Q: What does WC give for Ti$_6$SiC$_2$ (P$\bar{6}$, hexagonal) (remark: doubtful: it includes the strain energy of another functional's geometry)?
A: The energy of mixing from Ti2Si and Ti2C in the P-62m structure is -19.51 meV/atom.